First-principles data

PBEsol + Boltzmann transport with a constant mean free path predicts that Ta2NiSe7 (C2/m) (r2SCAN structure, axes b < a < c) (remark: the same calculation in r2SCAN missed its lab check; without dispersion, so weakly bound layers or chains may lie too far apart; so anisotropic that a polycrystal's value can lie far from the mean) has an orientation-averaged normal Hall coefficient at 295 K (low field, negative for n-type conduction) of 30.2 ×10⁻¹⁰ m³/C.